First-principles data

## Pb2BiTaO6 (P4/mmm)
DFT-PBE results
energy of formation: -1.52 eV/atom